Computed values

Formula & Symmetry & System & Functional & Energy relative to the wurtzite structure [meV/atom] \\
\hline
AlN & P63/mmc & started as P63/mmc & DFT-PBEsol & 674.5 \\